{"compound": "tilasite (CaMgAsO4F)", "system": "S substituting for F", "method": "HSE", "remark": "further charges may be stable", "(+1/+3) defect level above the top of the valence band [eV]": 2.52, "(+1/+3) defect level below the bottom of the conduction band [eV]": 3.80, "(0/+1) defect level above the top of the valence band [eV]": 3.27, "(0/+1) defect level below the bottom of the conduction band [eV]": 3.04, "(-1/0) defect level above the top of the valence band [eV]": 3.59, "(-1/0) defect level below the bottom of the conduction band [eV]": 2.73}
{"compound": "SrAg2SiS4", "space_group": "I222", "system": "P on Si's site", "method": "HSE", "(-1/+1) defect level above the top of the valence band [eV]": 1.00, "(-1/+1) defect level below the bottom of the conduction band [eV]": 0.71}
{"compound": "CuPN2", "space_group": "I-42d", "system": "Ag on Cu's site", "method": "r2SCAN with HSE06 band edges", "(0/+1) defect level above the top of the valence band [eV]": 0.10, "(0/+1) defect level below the bottom of the conduction band [eV]": 3.19}
{"compound": "ordered Hg0.5Cd0.5S", "space_group": "Pna21", "system": "interstitial H atom", "method": "r2SCAN+rVV10 with HSE06 band edges", "(0/+1) defect level above the top of the valence band [eV]": 1.31, "(0/+1) defect level below the bottom of the conduction band [eV]": 0.01}
{"compound": "zircon-type hafnium orthosilicate", "system": "pair made of F substituting for O and antisite Si on the Hf sublattice", "method": "PBE0", "(+1/+2) defect level above the top of the valence band [eV]": 0.78, "(0/+1) defect level above the top of the valence band [eV]": 5.01, "(-1/0) defect level above the top of the valence band [eV]": 5.48}
{"compound": "ZnHgMg2Se4", "space_group": "I-42m", "system": "vacant Mg site", "method": "HSE", "remark": "further charges may be stable", "(+2/+4) defect level above the top of the valence band [eV]": 0.01, "(+2/+4) defect level below the bottom of the conduction band [eV]": 2.12, "(0/+2) defect level above the top of the valence band [eV]": 0.67, "(0/+2) defect level below the bottom of the conduction band [eV]": 1.47, "(-2/0) defect level above the top of the valence band [eV]": 1.09, "(-2/0) defect level below the bottom of the conduction band [eV]": 1.05}
{"compound": "B1 aluminium nitride", "system": "antisite N on the Al sublattice", "method": "HSE", "(-3/-2) defect level above the top of the valence band [eV]": 2.89, "(-3/-2) defect level below the bottom of the conduction band [eV]": 3.17, "(-4/-3) defect level above the top of the valence band [eV]": 4.08, "(-4/-3) defect level below the bottom of the conduction band [eV]": 1.98}
{"compound": "Nb13CuO33", "space_group": "C2/m", "system": "native Cu interstitial", "method": "r2SCAN with HSE06 band edges", "remark": "further charges may be stable; By its imaginary polar vibration the perfect crystal would distort at 0 K, and these numbers are for the undistorted form", "(+1/+2) defect level above the top of the valence band [eV]": 1.93, "(+1/+2) defect level below the bottom of the conduction band [eV]": 0.04}
{"compound": "GaMg2AgTe4", "space_group": "I-42m", "system": "interstitial H atom", "method": "r2SCAN+rVV10 with HSE06 band edges", "(-1/+1) defect level above the top of the valence band [eV]": 1.07, "(-1/+1) defect level below the bottom of the conduction band [eV]": 1.11}
{"compound": "Lu2BaO4", "space_group": "Pnma", "system": "Cl substituting for O, site 4c at 0.29 0.25 0.85", "method": "r2SCAN with HSE06 band edges", "(0/+1) defect level above the top of the valence band [eV]": 4.67, "(0/+1) defect level below the bottom of the conduction band [eV]": 0.03}
{"compound": "arsenic dioxide (AsO2)", "space_group": "Pnma", "system": "Cl substituting for O, site 4c at 0.25 0.25 0.06", "method": "r2SCAN+rVV10 with HSE06 band edges", "(-1/+1) defect level above the top of the valence band [eV]": 3.09, "(-1/+1) defect level below the bottom of the conduction band [eV]": 2.44}
{"compound": "α-quartz silicon dioxide", "system": "F substituting for O", "method": "r²SCAN", "(-1/+1) defect level above the top of the valence band [eV]": 4.31}